## Gd2SiO5 (space group P21/c)
r²SCAN+rVV10 results
formation energy: -3.63 eV per atom